First-principles data

With r²SCAN+rVV10, we obtain for bilayer GaSe (parallel, AbbA BccB → AbbA CaaC sliding) (stacking listed bottom to top, anions in uppercase) a fixed lattice constant (a = a_monolayer) of 3.751 angstrom.